Computed values

MACE-MPA-0 (machine-learned potential) run on intermetallic RuAl2 in #139, rhodium-for-aluminum substitution, 1/18 substitution finished: substitution energy E_sub = 0.46 eV